Simulation summary

Q: What does transition-state theory on rev-vdW-DF2//r2SCAN+rVV10 (no better than guessing on published processes) give for the initial uptake of bis(ethylcyclopentadienyl)ruthenium after the inhibitor aniline (100 Pa; a layer with a one-molecule gap in each cell wherever it stays) on bare Ru(0001) versus 4H-SiC(0001), with one H on each top Si atom (precursor at 10 Pa) (remark: this method missed its lab check on sticking probabilities; first steps on ideal surfaces, not a film's selectivity; this approach missed its lab check on selectivity; uptake on H-terminated SiC is rough; uptake on Ru(0001) may be too high)?
A: The log10 of the uptake rate on Ru(0001) over that on H-terminated SiC (150 °C) is 37.3, the log10 of the uptake rate on Ru(0001) over that on H-terminated SiC (250 °C) is 31.0 and the log10 of the uptake rate on Ru(0001) over that on H-terminated SiC (350 °C) is 26.7.